First-principles data

superlattice of alternating rutile TiO₂ and SnO₂ layers in the (001) orientation, 3 and 1 cation planes in turn, stress-free, space group Imma, the ideal rutile cell's axes a ≤ b by PBEsol on r2SCAN+rVV10 geometries (remark: not checked against measurements) => mean Born effective charge Z*aa of Ti 5.90 e, mean Born charge of titanium in the b direction 5.90 e, average c-axis Born charge of titanium 7.02 e, mean Born effective charge Z*aa of Sn 4.57 e, mean Born charge of tin in the b direction 4.57 e, average c-axis Born charge of tin 5.23 e
Ruddlesden-Popper Sr₂TiO₄ with 2 Sr replaced by Ba per 4 formula units, lowest arrangement found, stress-free, space group Pmma, the ideal Ruddlesden-Popper cell's axes a ≤ b by PBEsol on r2SCAN+rVV10 geometries (remark: not checked against measurements) => mean Born effective charge Z*aa of Ti 6.95 e, mean Born charge of titanium in the b direction 6.95 e, average c-axis Born charge of titanium 5.12 e, mean Born effective charge Z*aa of O -2.97 e, mean Born charge of oxygen in the b direction -2.97 e, average c-axis Born charge of oxygen -2.66 e
Dy-doped, O-deficient anatase TiO₂ (2 Dy_Ti + 1 V_O in 8 f.u.), relaxed to zero stress, lowest-energy configuration sampled, SG P1, axes as in ideal anatase, a ≤ b by PBEsol on r2SCAN+rVV10 geometries (remark: not checked against measurements; the anatase cell is probably only metastable; the anatase cell is partly reconstructed) => mean Born effective charge Z*aa of Ti 5.10 e, mean Born charge of titanium in the b direction 4.90 e, average c-axis Born charge of titanium 5.10 e, mean Born effective charge Z*aa of Dy 4.29 e, mean Born charge of dysprosium in the b direction 3.86 e, average c-axis Born charge of dysprosium 4.38 e
8-formula-unit SrTiO₃ perovskite supercell with 5 Ba substituted for Sr, stress-free SQS, one configuration, sp. gr. Cm, pseudocubic c ≥ b ≥ a by PBEsol on r2SCAN+rVV10 geometries (remark: not checked against measurements) => mean Born effective charge Z*aa of Ti 6.56 e, mean Born charge of titanium in the b direction 6.56 e, average c-axis Born charge of titanium 6.56 e, mean Born effective charge Z*aa of O -3.09 e, mean Born charge of oxygen in the b direction -3.09 e, average c-axis Born charge of oxygen -3.09 e
anatase TiO2 with 1 Be for Ti and 2 F for O in 8 formula units, lowest arrangement found, stress-free, space group P1, the ideal anatase cell's axes a ≤ b by PBEsol on r2SCAN+rVV10 geometries (remark: not checked against measurements) => mean Born effective charge Z*aa of Ti 6.21 e, mean Born charge of titanium in the b direction 5.74 e, average c-axis Born charge of titanium 5.35 e, mean Born effective charge Z*aa of Be 2.43 e, mean Born charge of beryllium in the b direction 2.15 e, average c-axis Born charge of beryllium 2.52 e
Ruddlesden-Popper Sr3Ti2O7 with 2 Pb for Sr in 2 formula units, lowest arrangement found, stress-free, space group P-1, the ideal Ruddlesden-Popper cell's axes a ≤ b by PBEsol on r2SCAN+rVV10 geometries (remark: not checked against measurements) => mean Born effective charge Z*aa of Ti 7.05 e, mean Born charge of titanium in the b direction 6.49 e, average c-axis Born charge of titanium 6.09 e, mean Born effective charge Z*aa of O -3.20 e, mean Born charge of oxygen in the b direction -3.04 e, average c-axis Born charge of oxygen -3.02 e
TiO₂ in the rutile structure, (001)-oriented film under -1% epitaxial strain, P42/mnm symmetry, axes of the ideal rutile cell, a ≤ b by PBEsol on r2SCAN+rVV10 geometries (remark: not checked against measurements) => mean Born effective charge Z*aa of Ti 6.40 e, mean Born charge of titanium in the b direction 6.40 e, average c-axis Born charge of titanium 7.59 e, mean Born effective charge Z*aa of O -3.20 e, mean Born charge of oxygen in the b direction -3.20 e, average c-axis Born charge of oxygen -3.79 e
anatase TiO₂ co-doped with 2 In on Ti and 2 F on O sites per 8 formula units, lowest-energy config. found, stress = 0, SG P4̄21m, ideal anatase axes, a ≤ b by PBEsol on r2SCAN+rVV10 geometries (remark: not checked against measurements) => mean Born effective charge Z*aa of Ti 6.31 e, mean Born charge of titanium in the b direction 6.31 e, average c-axis Born charge of titanium 5.58 e, mean Born effective charge Z*aa of In 3.18 e, mean Born charge of indium in the b direction 3.18 e, average c-axis Born charge of indium 4.12 e
perovskite-type SrTiO₃/BaZrO₃ superlattice with (001) interfaces, 3 and 1 cation planes in turn, stress-free, space group Pc, pseudocubic axes a ≤ b by PBEsol on r2SCAN+rVV10 geometries (remark: not checked against measurements) => mean Born effective charge Z*aa of Ti 6.15 e, mean Born charge of titanium in the b direction 6.15 e, average c-axis Born charge of titanium 6.59 e, mean Born effective charge Z*aa of Zr 6.17 e, mean Born charge of zirconium in the b direction 6.17 e, average c-axis Born charge of zirconium 6.76 e
TiO₂ in the rutile structure with Ti partially replaced by In and P (1 and 1, respectively, in 8 formula units), minimum-energy configuration among those examined, no residual stress, sp. gr. Cm, rutile parent-cell axes (a ≤ b) by PBEsol on r2SCAN+rVV10 geometries (remark: not checked against measurements) => mean Born effective charge Z*aa of Ti 5.44 e, mean Born charge of titanium in the b direction 5.44 e, average c-axis Born charge of titanium 7.10 e, mean Born effective charge Z*aa of P 5.12 e, mean Born charge of phosphorus in the b direction 5.12 e, average c-axis Born charge of phosphorus 5.45 e
a (111) superlattice of perovskite SrTiO3 and CaTiO3, 1 and 1 cation planes in turn, stress-free, space group Pmn21, pseudocubic axes a ≤ b ≤ c by PBEsol on r2SCAN+rVV10 geometries (remark: not checked against measurements) => mean Born effective charge Z*aa of Ti 7.13 e, mean Born charge of titanium in the b direction 6.93 e, average c-axis Born charge of titanium 6.93 e, mean Born effective charge Z*aa of O -3.20 e, mean Born charge of oxygen in the b direction -3.15 e, average c-axis Born charge of oxygen -3.15 e
4-formula-unit SrTiO₃ perovskite supercell with 1 Hf substituted for Ti, (001)-oriented film under -3% biaxial strain, space group P4, pseudocubic setting with a ≤ b by PBEsol on r2SCAN+rVV10 geometries (remark: not checked against measurements; for one orientation of the dopants) => mean Born effective charge Z*aa of Ti 6.94 e, mean Born charge of titanium in the b direction 6.94 e, average c-axis Born charge of titanium 5.62 e, mean Born effective charge Z*aa of O -3.09 e, mean Born charge of oxygen in the b direction -3.09 e, average c-axis Born charge of oxygen -2.81 e
Si-doped rutile TiO₂ (1 Si replacing Ti in 8 formula units), stress-free, space group C2/m, the ideal rutile cell's axes a ≤ b by PBEsol on r2SCAN+rVV10 geometries (remark: not checked against measurements) => mean Born effective charge Z*aa of Ti 5.90 e, mean Born charge of titanium in the b direction 5.90 e, average c-axis Born charge of titanium 7.21 e, mean Born effective charge Z*aa of Si 4.70 e, mean Born charge of silicon in the b direction 4.70 e, average c-axis Born charge of silicon 5.33 e
anatase (TiO₂)_8 containing 1 substitutional Zr at Ti positions, (101) film at +2% biaxial strain, space group P1, the ideal anatase cell's axes by PBEsol on r2SCAN+rVV10 geometries (remark: not checked against measurements) => mean Born effective charge Z*aa of Ti 6.63 e, mean Born charge of titanium in the b direction 6.14 e, average c-axis Born charge of titanium 5.53 e, mean Born effective charge Z*aa of Zr 6.03 e, mean Born charge of zirconium in the b direction 5.74 e, average c-axis Born charge of zirconium 5.83 e
rutile-structured TiO₂ with 2 indium substituted for titanium and 1 missing oxygen atom per 8 formula units, lowest-energy config. found, stress = 0, s.g. Imm2, ideal-rutile axes a ≤ b by PBEsol on r2SCAN+rVV10 geometries (remark: not checked against measurements) => mean Born effective charge Z*aa of Ti 5.32 e, mean Born charge of titanium in the b direction 5.32 e, average c-axis Born charge of titanium 6.06 e, mean Born effective charge Z*aa of In 3.63 e, mean Born charge of indium in the b direction 3.63 e, average c-axis Born charge of indium 3.90 e
perovskite CaTiO3 with 6 Zr for Ti in 8 formula units, one quasi-random cell, stress-free, space group P21, pseudocubic axes a ≤ b ≤ c by PBEsol on r2SCAN+rVV10 geometries (remark: not checked against measurements) => mean Born effective charge Z*aa of Ti 6.00 e, mean Born charge of titanium in the b direction 5.84 e, average c-axis Born charge of titanium 5.40 e, mean Born effective charge Z*aa of O -2.82 e, mean Born charge of oxygen in the b direction -2.80 e, average c-axis Born charge of oxygen -2.68 e
perovskite CaTiO3 with 2 La for Ca and 1 Ca vacancy in 8 formula units, lowest arrangement found, stress-free, space group Pmm2, pseudocubic axes a ≤ b ≤ c by PBEsol on r2SCAN+rVV10 geometries (remark: not checked against measurements) => mean Born effective charge Z*aa of Ti 6.45 e, mean Born charge of titanium in the b direction 6.84 e, average c-axis Born charge of titanium 6.00 e, mean Born effective charge Z*aa of O -3.00 e, mean Born charge of oxygen in the b direction -3.14 e, average c-axis Born charge of oxygen -2.90 e